First-principles data

[DFT (r2SCAN)] InGaZnO4 in the amorphous state, In atom (neighbours O at 2.11, 2.12, 2.19, 2.19 and 2.30 Å; nearest metal Zn at 3.09 Å; 4.18 Å from the defect) at an O vacancy with one H 2.7 Å away (charge 0; as H on metal; the missing O was bonded to 1 In, 1 Ga and 1 Zn; the metals nearest to the vacant site are In at 2.0 Å, Zn at 2.1 Å, Zn at 2.3 Å, Zn at 3.1 Å and In at 3.2 Å) (remark: not checked against measurements; a learned potential made the glass; the structure isn't a minimum in HSE06; it may ionize in a larger cell; this method's Ga and In couplings were 30 to 70% too small in two measured radicals; the isotropic part lacks core polarization; this form is never the stable one in HSE06): isotropic ¹¹⁵In hyperfine coupling = 149 MHz, principal ¹¹⁵In hyperfine value (smallest in size) = 148 MHz, principal ¹¹⁵In hyperfine value (middle in size) = 149 MHz, principal ¹¹⁵In hyperfine value (largest in size) = 151 MHz
[DFT (r2SCAN)] amorphous In-Zn-O with In:Zn = 1:1, In atom (neighbours O at 2.04, 2.11, 2.12, 2.14 and 2.28 Å; nearest metal Zn at 3.04 Å; 2.24 Å from the defect) at an O vacancy with one H 2.7 Å away (charge 0; as H on metal; the missing O was bonded to 2 In and 1 Zn; the metals nearest to the vacant site are In at 1.7 Å, Zn at 2.1 Å, In at 2.2 Å, In at 3.1 Å and Zn at 3.7 Å) (remark: not checked against measurements; a learned potential made the glass; this method's Ga and In couplings were 30 to 70% too small in two measured radicals; the isotropic part lacks core polarization; this form is never the stable one in HSE06): isotropic ¹¹⁵In hyperfine coupling = 13.9 MHz, principal ¹¹⁵In hyperfine value (smallest in size) = 6.9 MHz, principal ¹¹⁵In hyperfine value (middle in size) = 8.0 MHz, principal ¹¹⁵In hyperfine value (largest in size) = 26.9 MHz
[DFT (r2SCAN)] amorphous In-Ga-Zn-O (In:Ga:Zn = 1:3:2), In atom (neighbours O at 2.02, 2.15, 2.15 and 2.61 Å; nearest metal Ga at 2.94 Å; 2.02 Å from the defect) with the most spin in its sphere at an O vacancy with one H 2.4 Å away (charge 0; as H on metal; the missing O was bonded to 2 In, 1 Ga and 1 Zn; the metals nearest to the vacant site are In at 2.0 Å, In at 2.1 Å, Ga at 2.2 Å, Zn at 2.5 Å and Zn at 3.6 Å) (remark: not checked against measurements; a learned potential made the glass; this method's Ga and In couplings were 30 to 70% too small in two measured radicals; the isotropic part lacks core polarization; this form is never the stable one in HSE06): isotropic ¹¹⁵In hyperfine coupling = 4551 MHz, principal ¹¹⁵In hyperfine value (smallest in size) = 4460 MHz, principal ¹¹⁵In hyperfine value (middle in size) = 4464 MHz, principal ¹¹⁵In hyperfine value (largest in size) = 4727 MHz
[HSE06 on r2SCAN geometries] amorphous In-Ga oxide (In:Ga = 1:2), In atom (neighbours O at 2.07, 2.15, 2.23 and 2.27 Å; nearest metal Ga at 3.15 Å; 5.0 Å from the defect) at an O vacancy holding one H (charge 0; as H on metal; the missing O was bonded to 3 Ga; nearest metals Ga at 1.6 Å, Ga at 2.2 Å, Ga at 2.6 Å, Ga at 2.8 Å and Ga at 3.1 Å) (remark: not checked against measurements; a learned potential made the glass; this method's Ga and In couplings were 30 to 70% too small in two measured radicals; the isotropic part lacks core polarization; this form is never the stable one in HSE06): isotropic ¹¹⁵In hyperfine coupling = 1942 MHz, principal ¹¹⁵In hyperfine value (smallest in size) = 1886 MHz, principal ¹¹⁵In hyperfine value (middle in size) = 1890 MHz, principal ¹¹⁵In hyperfine value (largest in size) = 2050 MHz
[LAK on r2SCAN geometries] amorphous In-Zn-O with In:Zn = 2:1, In atom (neighbours O at 2.09, 2.16 and 2.18 Å; H at 1.87 Å; nearest metal In at 3.26 Å; 1.87 Å from the defect) at an O vacancy with one H 3.3 Å away (charge 0; as H on metal; the missing O was bonded to 1 In and 2 Zn; the metals nearest to the vacant site are In at 2.0 Å, In at 2.0 Å, In at 2.6 Å, In at 2.7 Å and In at 3.8 Å) (remark: not checked against measurements; a learned potential made the glass; it may ionize in a larger cell; the isotropic part lacks core polarization; this form is never the stable one in HSE06): isotropic ¹¹⁵In hyperfine coupling = 1318 MHz, principal ¹¹⁵In hyperfine value (smallest in size) = 1257 MHz, principal ¹¹⁵In hyperfine value (middle in size) = 1262 MHz, principal ¹¹⁵In hyperfine value (largest in size) = 1434 MHz
[DFT (r2SCAN)] amorphous In-Ga-Zn-O (In:Ga:Zn = 2:1:1), In atom (neighbours O at 2.05, 2.12, 2.12 and 2.14 Å; nearest metal Ga at 2.97 Å; 1.92 Å from the defect) at an O vacancy with one H 3.2 Å away (charge 0; as H on metal; the missing O was bonded to 2 Ga and 1 Zn; the metals nearest to the vacant site are Ga at 1.8 Å, In at 1.9 Å, Zn at 1.9 Å, Ga at 3.2 Å and Ga at 3.3 Å) (remark: not checked against measurements; a learned potential made the glass; this method's Ga and In couplings were 30 to 70% too small in two measured radicals; the isotropic part lacks core polarization; this form is never the stable one in HSE06): isotropic ¹¹⁵In hyperfine coupling = 717 MHz, principal ¹¹⁵In hyperfine value (smallest in size) = 671 MHz, principal ¹¹⁵In hyperfine value (middle in size) = 680 MHz, principal ¹¹⁵In hyperfine value (largest in size) = 800 MHz
[LAK on r2SCAN geometries] amorphous In-Ga-Zn-O (In:Ga:Zn = 4:2:3), In atom (neighbours O at 2.04, 2.10 and 2.12 Å; nearest metal Ga at 3.12 Å; 1.94 Å from the defect) with the most spin in its sphere at an O vacancy holding one H (charge 0; as H on metal; the missing O was bonded to 2 In and 2 Zn; nearest metals In at 1.9 Å, Zn at 2.2 Å, In at 2.3 Å, Zn at 2.3 Å and In at 3.3 Å) (remark: not checked against measurements; a learned potential made the glass; the isotropic part lacks core polarization; this form is never the stable one in HSE06): isotropic ¹¹⁵In hyperfine coupling = 3594 MHz, principal ¹¹⁵In hyperfine value (smallest in size) = 3499 MHz, principal ¹¹⁵In hyperfine value (middle in size) = 3502 MHz, principal ¹¹⁵In hyperfine value (largest in size) = 3780 MHz
[HSE06 on r2SCAN geometries] amorphous In-Ga-Zn-O (In:Ga:Zn = 1:1:2), In atom (neighbours O at 2.15, 2.16, 2.19, 2.20, 2.33 and 2.60 Å; nearest metal Zn at 3.16 Å; 3.96 Å from the defect) at an O vacancy holding one H (charge 0; as H on metal; the missing O was bonded to 1 In, 1 Ga and 1 Zn; nearest metals In at 2.0 Å, Zn at 2.2 Å, Ga at 2.4 Å, Zn at 3.1 Å and Zn at 3.2 Å) (remark: not checked against measurements; a learned potential made the glass; it may ionize in a larger cell; this method's Ga and In couplings were 30 to 70% too small in two measured radicals; the isotropic part lacks core polarization; this form is never the stable one in HSE06): isotropic ¹¹⁵In hyperfine coupling = 130 MHz, principal ¹¹⁵In hyperfine value (smallest in size) = 128 MHz, principal ¹¹⁵In hyperfine value (middle in size) = 128 MHz, principal ¹¹⁵In hyperfine value (largest in size) = 134 MHz
[LAK on r2SCAN geometries] amorphous In-Ga-O with In:Ga = 1:5, In atom (neighbours O at 2.07, 2.12, 2.13, 2.15 and 2.19 Å; nearest metal Ga at 3.05 Å; 4.55 Å from the defect) at an O vacancy (charge +1; the missing O was bonded to 3 Ga; nearest metals Ga at 1.9 Å, Ga at 2.0 Å, Ga at 2.4 Å, Ga at 2.9 Å and In at 3.7 Å) (remark: not checked against measurements; a learned potential made the glass; the isotropic part lacks core polarization; this form is never the stable one in HSE06): isotropic ¹¹⁵In hyperfine coupling = 46.7 MHz, principal ¹¹⁵In hyperfine value (smallest in size) = 44.7 MHz, principal ¹¹⁵In hyperfine value (middle in size) = 44.9 MHz, principal ¹¹⁵In hyperfine value (largest in size) = 50.6 MHz
[HSE06 on r2SCAN geometries] amorphous In-Ga-Zn oxide (In:Ga:Zn = 1:4:1), In atom (neighbours O at 2.08, 2.11, 2.12, 2.16 and 2.16 Å; nearest metal Ga at 3.10 Å; 5.75 Å from the defect) at an O vacancy holding one H (charge 0; as H on metal; the missing O was bonded to 1 In, 1 Ga and 1 Zn; nearest metals In at 1.9 Å, Ga at 1.9 Å, Zn at 2.3 Å, Ga at 3.5 Å and Ga at 3.7 Å) (remark: not checked against measurements; a learned potential made the glass; it may ionize in a larger cell; this method's Ga and In couplings were 30 to 70% too small in two measured radicals; the isotropic part lacks core polarization; this form is never the stable one in HSE06): isotropic ¹¹⁵In hyperfine coupling = 273 MHz, principal ¹¹⁵In hyperfine value (smallest in size) = 270 MHz, principal ¹¹⁵In hyperfine value (middle in size) = 270 MHz, principal ¹¹⁵In hyperfine value (largest in size) = 281 MHz
[DFT (r2SCAN)] amorphous In-Ga-Zn oxide (In:Ga:Zn = 2:1:3), In atom (neighbours O at 2.06, 2.09, 2.11, 2.23 and 2.23 Å; nearest metal Ga at 3.00 Å; 3.19 Å from the defect) at an O vacancy with one H 3.5 Å away (charge 0; as H on metal; the missing O was bonded to 1 Ga and 3 Zn; the metals nearest to the vacant site are Zn at 1.6 Å, Zn at 2.0 Å, Zn at 2.0 Å, Zn at 2.2 Å and Zn at 3.2 Å) (remark: not checked against measurements; a learned potential made the glass; this method's Ga and In couplings were 30 to 70% too small in two measured radicals; the isotropic part lacks core polarization; this form is never the stable one in HSE06): isotropic ¹¹⁵In hyperfine coupling = 85.0 MHz, principal ¹¹⁵In hyperfine value (smallest in size) = 76.0 MHz, principal ¹¹⁵In hyperfine value (middle in size) = 77.0 MHz, principal ¹¹⁵In hyperfine value (largest in size) = 102 MHz
[HSE06 on r2SCAN geometries] amorphous In-Ga-Zn oxide (In:Ga:Zn = 5:1:6), In atom (neighbours O at 2.08, 2.13, 2.17 and 2.27 Å; H at 2.00 Å; nearest metal Zn at 3.01 Å; 2.0 Å from the defect) at an O vacancy holding one H (charge 0; as H on metal; the missing O was bonded to 2 In and 2 Zn; nearest metals In at 1.7 Å, In at 2.1 Å, Zn at 2.5 Å, Zn at 2.7 Å and Zn at 2.9 Å) (remark: not checked against measurements; a learned potential made the glass; it may ionize in a larger cell; this method's Ga and In couplings were 30 to 70% too small in two measured radicals; the isotropic part lacks core polarization; this form is never the stable one in HSE06): isotropic ¹¹⁵In hyperfine coupling = 404 MHz, principal ¹¹⁵In hyperfine value (smallest in size) = 375 MHz, principal ¹¹⁵In hyperfine value (middle in size) = 376 MHz, principal ¹¹⁵In hyperfine value (largest in size) = 461 MHz
[DFT (r2SCAN)] amorphous In-Ga-Zn-O (In:Ga:Zn = 1:1:4), In atom (neighbours O at 2.17, 2.19, 2.22, 2.22, 2.35 and 2.54 Å; H at 2.13 Å; nearest metal Zn at 3.09 Å; 2.12 Å from the defect) at an O vacancy with one H 2.3 Å away (charge 0; as H on metal; the missing O was bonded to 1 In and 3 Zn; the metals nearest to the vacant site are Zn at 1.7 Å, Zn at 1.8 Å, Zn at 1.8 Å, In at 2.3 Å and Ga at 3.6 Å) (remark: not checked against measurements; a learned potential made the glass; it may ionize in a larger cell; this method's Ga and In couplings were 30 to 70% too small in two measured radicals; the isotropic part lacks core polarization; this form is never the stable one in HSE06): isotropic ¹¹⁵In hyperfine coupling = 118 MHz, principal ¹¹⁵In hyperfine value (smallest in size) = 108 MHz, principal ¹¹⁵In hyperfine value (middle in size) = 109 MHz, principal ¹¹⁵In hyperfine value (largest in size) = 138 MHz
[LAK on r2SCAN geometries] amorphous In-Ga-Zn-O (In:Ga:Zn = 10:1:1), In atom (neighbours O at 2.10, 2.11, 2.13, 2.14 and 2.26 Å; nearest metal In at 3.15 Å; 4.48 Å from the defect) at an O vacancy (charge +1; the missing O was bonded to 2 In and 1 Ga; nearest metals In at 1.8 Å, In at 2.2 Å, Ga at 2.8 Å, In at 3.2 Å and In at 3.5 Å) (remark: not checked against measurements; a learned potential made the glass; it may ionize in a larger cell; the isotropic part lacks core polarization; this form is never the stable one in HSE06): isotropic ¹¹⁵In hyperfine coupling = 59.1 MHz, principal ¹¹⁵In hyperfine value (smallest in size) = 56.7 MHz, principal ¹¹⁵In hyperfine value (middle in size) = 56.8 MHz, principal ¹¹⁵In hyperfine value (largest in size) = 63.8 MHz
[LAK on r2SCAN geometries] amorphous In-Ga-Zn-O (In:Ga:Zn = 3:1:1), In atom (neighbours O at 2.13, 2.16, 2.19, 2.20, 2.22 and 2.53 Å; nearest metal Zn at 3.24 Å; 5.16 Å from the defect) at an O vacancy holding one H (charge 0; as H on metal; the missing O was bonded to 2 In and 1 Zn; nearest metals In at 1.9 Å, Zn at 2.0 Å, In at 2.5 Å, Ga at 3.3 Å and In at 3.5 Å) (remark: not checked against measurements; a learned potential made the glass; it may ionize in a larger cell; the isotropic part lacks core polarization; this form is never the stable one in HSE06): isotropic ¹¹⁵In hyperfine coupling = 115 MHz, principal ¹¹⁵In hyperfine value (smallest in size) = 112 MHz, principal ¹¹⁵In hyperfine value (middle in size) = 113 MHz, principal ¹¹⁵In hyperfine value (largest in size) = 120 MHz
[LAK on r2SCAN geometries] amorphous In-Ga-Zn-O (In:Ga:Zn = 2:3:1), In atom (neighbours O at 2.05, 2.09, 2.11, 2.15 and 2.24 Å; nearest metal Ga at 2.95 Å; 2.57 Å from the defect) at an O vacancy with one H 3.0 Å away (charge 0; as H on metal; the missing O was bonded to 2 In, 1 Ga and 1 Zn; the metals nearest to the vacant site are In at 1.9 Å, In at 2.0 Å, In at 2.6 Å, In at 2.9 Å and In at 3.4 Å) (remark: not checked against measurements; a learned potential made the glass; the structure isn't a minimum in HSE06; the isotropic part lacks core polarization; this form is never the stable one in HSE06): isotropic ¹¹⁵In hyperfine coupling = 11.2 MHz, principal ¹¹⁵In hyperfine value (smallest in size) = 7.7 MHz, principal ¹¹⁵In hyperfine value (middle in size) = 10.8 MHz, principal ¹¹⁵In hyperfine value (largest in size) = 15.1 MHz
[HSE06 on r2SCAN geometries] amorphous In-Ga-Zn-O (In:Ga:Zn = 5:1:3), In atom (neighbours O at 2.07, 2.12, 2.15 and 2.23 Å; nearest metal Ga at 2.98 Å; 2.04 Å from the defect) with the most spin in its sphere at an O vacancy with one H 2.3 Å away (charge 0; as H on metal; the missing O was bonded to 3 In and 1 Zn; the metals nearest to the vacant site are In at 1.9 Å, In at 2.0 Å, In at 2.7 Å, Zn at 2.7 Å and In at 3.4 Å) (remark: not checked against measurements; a learned potential made the glass; the structure isn't a minimum in HSE06; this method's Ga and In couplings were 30 to 70% too small in two measured radicals; the isotropic part lacks core polarization; this form is never the stable one in HSE06): isotropic ¹¹⁵In hyperfine coupling = 1559 MHz, principal ¹¹⁵In hyperfine value (smallest in size) = 1490 MHz, principal ¹¹⁵In hyperfine value (middle in size) = 1493 MHz, principal ¹¹⁵In hyperfine value (largest in size) = 1694 MHz